{"formula": "FePtNi10", "sg": "C2/m, no. 12", "case": "-1.6% axial strain in the [010] direction", "xc": "HISS", "computed band gap [eV]": 0.00}
{"formula": "TiAl2Si2", "sg": "P-3m1, no. 164", "case": "fixed ScAl2Si2 cell", "xc": "DFT-HSE06", "computed band gap [eV]": 0.00}
{"formula": "NaInP2Se3S3", "sg": "P1, no. 1", "case": "fixed NaAlP2Se3S3 cell", "xc": "rev-vdW-DF2", "computed band gap [eV]": 1.54}
{"formula": "FrTl2NbS4", "sg": "I-42m, no. 121", "xc": "DFT-HSE06", "computed band gap [eV]": 3.36}